formula & symmetry & method & F K-edge linear dichroism [Mb] & redshift of the first fluorine K-edge peak from the conduction band onset by the Bethe-Salpeter equation [eV] \\
\hline
NO2F & No. 63 & BSE on r²SCAN & 11.19 & 6.3 \\
NF3 & No. 160 & BSE on r²SCAN & 2.94 & 8.6 \\
BaGa(BO3)F2 & P63/m & BSE on r²SCAN & 2.20 & 1.8 \\
OF & C2/c & BSE on r²SCAN & 6.36 & 6.0 \\